DFT results

* CH3 adsorbed on Rh(211) precovered with 9.4 CO per nm², 1.07 nm² cell: r2SCAN+rVV10//rev-vdW-DF2 (remark: the same calculation in rev-vdW-DF2 missed its lab check on clean surfaces; the layer rearranges into a higher form than its reference, and a lower one may exist; the slab's lower magnetic state isn't used) adsorption energy (negative if bound) -1.59 eV, change in adsorption energy from the clean surface (positive if weaker) 0.81 eV
* Ni(iPr-dad)2 adsorbed on Ni(111), iPr-dad: 1,4-diisopropyl-1,4-diazabutadiene: RPBE//rev-vdW-DF2 (remark: the same calculation in rev-vdW-DF2 missed its lab check) adsorption energy (negative if bound) 1.14 eV
* TiCl4 adsorbed on Al-terminated Al3Ti(110) precovered with 7.1 CH3 per nm², 1.4 nm² cell: rev-vdW-DF2 (remark: this method missed its lab check on clean surfaces; the layer has a lower arrangement that the search missed; the layer is metastable) adsorption energy (negative if bound) -0.34 eV
* InMe3 adsorbed on β-Si3N4(0001) with 6.0 Cl and 6.0 NH per nm², coverage 0.67 per nm², intact: ωB97M-V//r2SCAN+rVV10 (remark: not checked against measurements; at best metastable, as a reacted form is lower in r2SCAN+rVV10) adsorption energy (negative if bound) -0.49 eV
* Ir(acac)3 adsorbate on the (211) face of Ir bearing an adlayer of 2.2 silicon atoms per square nanometer, 1.82 nm² cell, acac: acetylacetonate: rev-vdW-DF2 (remark: this method missed its lab check on clean surfaces) adsorption energy (negative if bound) -2.91 eV, change in adsorption energy from the clean surface (positive if weaker) 0.31 eV
* CoCp(CO)2 adsorbed on Si(111), with one CH3 on each top Si atom, coverage 0.87 per nm², intact: rev-vdW-DF2//r2SCAN+rVV10 (remark: not checked against measurements) adsorption energy (negative if bound) -0.37 eV
* acetylacetone (enol) adsorbed on bare amorphous Al2O3, coverage 0.90 per nm², intact: rev-vdW-DF2//r2SCAN+rVV10 (remark: not checked against measurements; one small patch, and a learned potential made the glass; at best metastable, as a reacted form is lower in r2SCAN+rVV10) adsorption energy (negative if bound) -1.88 eV
* SiMe3Cl adsorbed on InP(100)-(2×2), ending in P dimers with one H each, coverage 0.72 per nm², intact: RPBE-D3//r2SCAN+rVV10 (remark: not checked against measurements) adsorption energy (negative if bound) -0.52 eV
* CoCp2 adsorbed on Co/Si-terminated CoSi(100) precovered with 1.9 (Cp) per nm², 1.56 nm² cell: RPBE//rev-vdW-DF2 (remark: the same calculation in rev-vdW-DF2 missed its lab check on clean surfaces) adsorption energy (negative if bound) 0.00 eV, change in adsorption energy from the clean surface (positive if weaker) 0.28 eV
* RuCp2 adsorbed on hydroxylated tetragonal SrTiO3(001), SrO-ended, with 3.3 OH that bridge two Sr and 3.3 lattice OH per nm², coverage 0.83 per nm², intact: rev-vdW-DF2//r2SCAN+rVV10 (remark: not checked against measurements; the real surface's reconstruction is left out; the surface is metastable, as it has a lower form) adsorption energy (negative if bound) -0.64 eV
* BCl₃ on α-quartz SiO₂(10-10) bearing 7.6 vicinal silanols per nm², coverage 0.76 per nm², intact: rev-vdW-DF2//r2SCAN+rVV10 (remark: the same calculation in r2SCAN+rVV10 missed its lab check) adsorption energy (negative if bound) -0.55 eV
* GaMe3 adsorbed on amorphous Ta2O5 with 4.7 OH per nm², coverage 0.79 per nm², intact: HSE06-D3//r2SCAN+rVV10 (remark: not checked against measurements; one small patch, and a learned potential made the glass; the surface is metastable, as it has a lower form) adsorption energy (negative if bound) -1.32 eV
* Cl-precovered Mo(110) (8.0 Cl per nm²) with adsorbed MoOCl₃, 1.12 nm² cell: RPBE//rev-vdW-DF2 (remark: the same calculation in rev-vdW-DF2 missed its lab check on clean surfaces; the layer rearranges into a higher form than its reference, and a lower one may exist) adsorption energy (negative if bound) 1.84 eV
* TiCpCl3 adsorbed on Al-terminated γ-TiAl(110) precovered with 7.3 Cl per nm², 1.37 nm² cell: optB88-vdW//rev-vdW-DF2 (remark: the same calculation in rev-vdW-DF2 missed its lab check on clean surfaces; the surface itself rearranges; the layer rearranges into a lower form than its reference; the search may have missed a lower arrangement of the layer; may include a further rebuilding of the surface; the layer is metastable) adsorption energy (negative if bound) -1.28 eV, change in adsorption energy from the clean surface (positive if weaker) -0.21 eV
* atomic Cl adsorbate on Si-terminated Mo₃Si(110) with a preadsorbed Si density of 17.7 per nm², 1.35 nm² cell: rev-vdW-DF2 (remark: this method missed its lab check on clean surfaces; the search may have missed a lower arrangement of the layer) adsorption energy (negative if bound) -3.58 eV, change in adsorption energy from the clean surface (positive if weaker) -0.24 eV
* Ru(EtCp)2 adsorbed on Ru(10-15) precovered with 1.2 (EtCp) per nm², 1.69 nm² cell: optB88-vdW//rev-vdW-DF2 (remark: the same calculation in rev-vdW-DF2 missed its lab check on clean surfaces; an adsorbate's ring lies on the surface, and has nearly left its metal; an adsorbed state may be short-lived) adsorption energy (negative if bound) -2.59 eV, change in adsorption energy from the clean surface (positive if weaker) 0.27 eV
* hexafluoroacetylacetone (enol) adsorbed on bare Pd(111), coverage 0.95 per nm², intact: rev-vdW-DF2 (remark: the same calculation in r2SCAN+rVV10 missed its lab check) adsorption energy (negative if bound) -1.25 eV
* WCl5 adsorbed on Si-terminated tetragonal WSi2(112) precovered with 7.2 H per nm², 1.24 nm² cell: rev-vdW-DF2 (remark: this method missed its lab check on clean surfaces; the layer rearranges into a higher form than its reference, and a lower one may exist) adsorption energy (negative if bound) -1.80 eV, change in adsorption energy from the clean surface (positive if weaker) 1.10 eV
* ZnEt2 adsorbed on Ge(100)-(2×1), with one SH and one H on each dimer, and every SH on the same side of the row, coverage 0.78 per nm², intact: RPBE-D3//r2SCAN+rVV10 (remark: not checked against measurements; at best metastable, as a reacted form is lower in r2SCAN+rVV10) adsorption energy (negative if bound) -0.58 eV
* Al(CH3CH(CH2)CH3)3 adsorbed on Al/Sc-terminated Al3Sc(111) precovered with 2.5 CH3CH(CH2)CH3 per nm², 2.03 nm² cell: rev-vdW-DF2 (remark: this method missed its lab check on clean surfaces) adsorption energy (negative if bound) -1.19 eV, change in adsorption energy from the clean surface (positive if weaker) 0.37 eV
* ZrCl₃ adsorbed on Al-terminated D023-ZrAl₃(110): optB88-vdW//rev-vdW-DF2 (remark: the same calculation in rev-vdW-DF2 missed its lab check) adsorption energy (negative if bound) -2.91 eV, formation energy (against Zr(s), HCl(g) and H2(g)) -5.85 eV
* Mo(CO)₆ on C-type (bixbyite) In₂O₃(111) after fluorination to 3.4 bridging F per square nanometre, coverage 0.56 per nm², intact: r2SCAN+rVV10 (remark: not checked against measurements) adsorption energy (negative if bound) -0.71 eV
* SiH2Cl2 adsorbed on GaN(0001), with three Cl for every four top Ga atoms, coverage 0.95 per nm², intact: HSE06-D3//r2SCAN+rVV10 (remark: not checked against measurements; the slab has an unscreened polarization field) adsorption energy (negative if bound) -0.39 eV
* NH3 adsorbed on Sc/Si-terminated ScSi(010) (axes c < a < b): r2SCAN+rVV10//rev-vdW-DF2 (remark: the same calculation in rev-vdW-DF2 missed its lab check) adsorption energy (negative if bound) -1.09 eV
* CuCl adsorbed on the Cu-precovered Al-terminated θ-CuAl₂(001) surface (5.5 Cu atoms/nm²), 1.46 nm² cell: RPBE//rev-vdW-DF2 (remark: the same calculation in rev-vdW-DF2 missed its lab check on clean surfaces; an adsorbed state may be short-lived; the layer has a lower arrangement that the search missed) adsorption energy (negative if bound) -3.01 eV
* SiH2Cl2 adsorbed on Si-terminated CoSi2(111) precovered with 0.7 iPr-dad per nm², 1.49 nm² cell, iPr-dad: 1,4-diisopropyl-1,4-diazabutadiene: rev-vdW-DF2 (remark: this method missed its lab check on clean surfaces) adsorption energy (negative if bound) -0.44 eV
* SiMe3(NMe2) adsorbed on bare anatase TiO2(001), coverage 0.78 per nm², intact: r2SCAN+rVV10 (remark: not checked against measurements; the clean slab may have lower forms; the real surface's reconstruction is left out) adsorption energy (negative if bound) -2.08 eV
* SiH₂Cl₂ adsorbate on a fluorinated wz-ZnO(0001) slab with 5.6 bridging F per nm², coverage 0.92 per nm², intact: RPBE-D3//r2SCAN+rVV10 (remark: not checked against measurements; the slab has an unscreened polarization field; at best metastable, as a reacted form is lower in r2SCAN+rVV10; a bond of the surface opens) adsorption energy (negative if bound) -0.90 eV
* Al(CH3CH(CH2)CH3)3 adsorbed on Al-terminated RuAl(100) precovered with 1.9 tmm per nm², 1.61 nm² cell, tmm: trimethylenemethane: RPBE//rev-vdW-DF2 (remark: the same calculation in rev-vdW-DF2 missed its lab check on clean surfaces) adsorption energy (negative if bound) 0.58 eV
* SiH2I2 adsorbed on Si-terminated NbSi2(10-12) precovered with 7.8 CH3O per nm², 1.53 nm² cell: rev-vdW-DF2 (remark: this method missed its lab check on clean surfaces; the surface itself rearranges; it may split as it lands) adsorption energy (negative if bound) -0.37 eV
* HBr on GaAs(110) with OH on all top Ga sites and H on all top As sites, one per site, coverage 0.74 per nm², intact: r2SCAN+rVV10 (remark: not checked against measurements; the surface is metastable, as it has a lower form; at best metastable, as a reacted form is lower in r2SCAN+rVV10) adsorption energy (negative if bound) -0.28 eV
* CH₃N(CH₃)CH₂C(CH₃)O adsorbed on η2-CuAl(001) terminated by Al and Cu (axes b < c < a): optB88-vdW//rev-vdW-DF2 (remark: the same calculation in rev-vdW-DF2 missed its lab check) adsorption energy (negative if bound) -3.01 eV, formation energy (against CH4(g), H2O(g), NH3(g) and H2(g)) 2.33 eV